{"formula": "Cr2 La2 O3 S2", "sg": "I4/mmm", "xc": "hybrid DFT (HSE06)", "remark": "not the ground state", "net moment [μB per atom]": 0.9}
{"formula": "Mo2 O6 Ti1 V1", "sg": "R3", "case": "+3.6% biaxial strain in the (0001) plane, other dimensions held", "xc": "r2SCAN+D3(BJ)-ATM", "remark": "doubtful: the cells may be in different spin or electronic states, so their differences needn't come from the stated change", "net moment [μB per atom]": 0.5}
{"formula": "Cd1 Hg1 Mg1 Mn1 O4", "sg": "Cm", "case": "on the lattice of MgCdHgZnO4", "xc": "DFT (r2SCAN)", "net moment [μB per atom]": 0.6}
{"formula": "CrB-type YCo", "sg": "Cmcm", "xc": "optB86b-vdW", "net moment [μB per atom]": 0.3, "observed": "YCo (amorphous): saturation moment per atom = 0.3 μB (film, 4.2 K)"}
{"formula": "WRuCoNi", "sg": "Pmmm", "case": "+1% biaxial strain in the (001) plane", "xc": "DFT (r2SCAN)", "net moment [μB per atom]": 0.3}
{"formula": "Cr3 Rb3 S1 Se5", "sg": "Cm", "xc": "DFT (r2SCAN)", "net moment [μB per atom]": 0.8}
{"formula": "Co3N", "sg": "P-6m2", "xc": "DFT (r2SCAN)", "net moment [μB per atom]": 1.0}
{"formula": "Cl6 Na2 Ru1", "sg": "R-3", "xc": "rVV10+SOC", "net moment [μB per atom]": 0.2}
{"formula": "VO (vanadium monoxide)", "sg": "P-62m", "xc": "DFT (PBEsol)", "net moment [μB per atom]": 0.3}
{"formula": "L12 TiCo3", "sg": "Pm-3m", "case": "+1.5% biaxial strain in the (001) plane, other dimensions held", "xc": "AM05+SOC", "net moment [μB per atom]": 0.7}
{"formula": "Ca1 Fe2 N1 Si2", "sg": "I4/mmm", "xc": "DFT (r2SCAN)", "net moment [μB per atom]": 0.5}
{"formula": "Fe2 Ir1 Pb4 Ru1 Sr2", "sg": "C222", "xc": "LDA+SOC", "net moment [μB per atom]": 0.4}